DFT results

## Cl-terminated Si(001)-2×1 (except at the reaction site), reaction In(CH3)3(g) → In(CH3)2* + CH3* (dissociative adsorption) at the two atoms of one dimer (bare Si and bare Si), 2.36 nm² supercell
r2SCAN+rVV10 results
final length of the In-Si bond formed in the reaction: 2.64 Å
final length of the C-Si bond formed in the reaction: 1.88 Å